First-principles data

formula, space group, system, method, result
Ti4CdCu, Pmmn, -, r²SCAN, theoretical density 6.097 g/cm3; average nearest-neighbour interatomic distance 2.760 angstrom; a-axis length 3.009 angstrom; length of lattice vector b 10.68 angstrom; unit cell dimension c 6.229 angstrom; average distance d_avg from Cu to the 12 nearest atoms 2.848 angstrom
MgHgZnS3, No. 44, "(010) face, 6.0 Å film", LDA, conduction band minimum below the vacuum level 4.35 eV